DFT results

CF₄/fluorinated α-Al₂O₃(0001) (15.3 bridging F nm⁻²) (intact molecule, surface coverage 0.73 nm^-2) was studied in r2SCAN+rVV10, where its shortest nonbonded distance from adsorbate F to surface F equals 2.94 Å and its largest change in C-F bond length on adsorption equals 0.000 Å.